* 4H-silicon carbide, Ni_C center, 4H phase, k site of the C sublattice, net charge +2, off-center relaxation of Ni to a vacancy–interstitial-type geometry: DFT (r2SCAN) on-site force constant of Ni along the softest direction 9.8 eV/Å², intermediate principal value of the onsite force-constant tensor Φ_ii of the nickel atom 17.8 eV/Å², on-site spring constant k_max of nickel in the direction of greatest stiffness 18.4 eV/Å²